{"formula": "TiCaCsCl6", "sg": "C2", "xc": "r²SCAN+U+rVV10", "valence-band hole effective mass at an angle of 9° to a [m0]": 8.4, "hole mass along the b-axis [m0]": 30, "valence-band hole effective mass at an angle of 9° to the reciprocal axis c* [m0]": 35}
{"formula": "Sc2Ag2CeS6", "sg": "C2/m", "xc": "r2SCAN", "valence-band hole effective mass at an angle of 5° to the reciprocal axis c* [m0]": 0.59, "valence-band hole effective mass at an angle of 5° to a [m0]": 0.80, "hole mass along the b-axis [m0]": 2.6}
{"formula": "NaRb3Cs4F8", "sg": "R-3m", "xc": "r2SCAN", "mh (∥ ab) [m0]": 4.1, "effective mass of holes in the c direction [m0]": 4.1}
{"formula": "β-NiC2O4", "xc": "r²SCAN+U", "valence-band hole effective mass at an angle of 2° to a [m0]": 3.2, "valence-band hole effective mass at an angle of 2° to the reciprocal axis c* [m0]": 8.7, "hole mass along the b-axis [m0]": 9.0}
{"formula": "AgLaCaS3", "sg": "Cmcm", "xc": "r2SCAN", "effective mass of holes in the c direction [m0]": 1.2, "hole eff. mass (a direction) [m0]": 1.5, "hole mass along the b-axis [m0]": 2.9}
{"formula": "Hg2GeSiP4", "sg": "I-4", "xc": "r2SCAN", "mh (∥ ab) [m0]": 0.49, "effective mass of holes in the c direction [m0]": 0.22}
{"formula": "Ti2Cu2La2Ra2O11", "sg": "P4/mmm", "xc": "r2SCAN", "mh (∥ ab) [m0]": 0.39}
{"formula": "ScSI", "sg": "Pmmn", "xc": "r²SCAN+rVV10", "hole eff. mass (a direction) [m0]": 0.23, "hole mass along the b-axis [m0]": 1.0, "effective mass of holes in the c direction [m0]": 1.3}
{"formula": "PdBaTeO6", "sg": "P312", "xc": "r2SCAN", "mh (∥ ab) [m0]": 4.2, "effective mass of holes in the c direction [m0]": 5.1}
{"formula": "CuVP2O8", "sg": "P21/m", "xc": "r2SCAN", "hole eff. mass (a direction) [m0]": 2.7, "hole mass along the b-axis [m0]": 17}
{"formula": "CoLu2BaO5", "sg": "Pnma", "xc": "r²SCAN+U", "hole eff. mass (a direction) [m0]": 19, "hole mass along the b-axis [m0]": 48}
{"formula": "TbDyO2CN2", "sg": "P3m1", "xc": "r2SCAN", "mh (∥ ab) [m0]": 2.8, "effective mass of holes in the c direction [m0]": 3.2}
{"formula": "Be3K4O5", "sg": "C2/c", "xc": "r2SCAN", "valence-band hole effective mass at an angle of 3° to the reciprocal axis c* [m0]": 9.8, "valence-band hole effective mass at an angle of 3° to a [m0]": 22, "hole mass along the b-axis [m0]": 35}
{"formula": "AuRbSe", "sg": "Pmma", "xc": "r²SCAN+rVV10", "hole eff. mass (a direction) [m0]": 0.16, "effective mass of holes in the c direction [m0]": 1.2}
{"formula": "NaBaNiH3", "sg": "P63/mmc", "xc": "r2SCAN", "mh (∥ ab) [m0]": 2.5, "effective mass of holes in the c direction [m0]": 2.2}
{"formula": "BaNi(SeO3)2", "sg": "Pnma", "xc": "r²SCAN+U", "effective mass of holes in the c direction [m0]": 2.5, "hole eff. mass (a direction) [m0]": 3.3, "hole mass along the b-axis [m0]": 8.2}
{"formula": "Sc2BaSe4", "sg": "Cmcm", "xc": "r²SCAN+rVV10", "effective mass of holes in the c direction [m0]": 0.61, "hole eff. mass (a direction) [m0]": 0.84, "hole mass along the b-axis [m0]": 1.0}
{"formula": "HfGaKCl6", "sg": "P-31c", "xc": "r²SCAN+rVV10", "mh (∥ ab) [m0]": 0.74, "effective mass of holes in the c direction [m0]": 1.1}
{"formula": "Gd2H2I3Br", "sg": "P3m1", "xc": "r²SCAN+rVV10", "mh (∥ ab) [m0]": 1.3, "effective mass of holes in the c direction [m0]": 2.1}
{"formula": "Cd3Te2Se", "sg": "Cc", "xc": "r²SCAN+rVV10", "valence-band hole effective mass at an angle of 2° to the reciprocal axis c* [m0]": 0.42, "valence-band hole effective mass at an angle of 2° to a [m0]": 0.84, "hole mass along the b-axis [m0]": 0.93}
{"formula": "UCeCl6", "sg": "P-6", "xc": "r²SCAN+U", "effective mass of holes in the c direction [m0]": 6.1}
{"formula": "Ba7Nb3O15", "sg": "P1", "xc": "r2SCAN", "valence-band hole effective mass at an angle of 2° to a [m0]": 6.6, "effective mass of holes at an angle of 21° to [01−1] [m0]": 25, "effective mass of holes at an angle of 21° to [1−1−1] [m0]": 46}
{"formula": "VCa2N3", "sg": "C2/c", "xc": "r2SCAN", "valence-band hole effective mass at an angle of 44° to a [m0]": 0.85, "valence-band hole effective mass at an angle of 44° to the reciprocal axis c* [m0]": 2.3, "hole mass along the b-axis [m0]": 2.6}
{"formula": "SrTeS2", "sg": "C2/c", "xc": "r²SCAN+rVV10", "hole mass along the b-axis [m0]": 0.73, "valence-band hole effective mass at an angle of 2° to a [m0]": 0.83, "valence-band hole effective mass at an angle of 2° to the reciprocal axis c* [m0]": 10}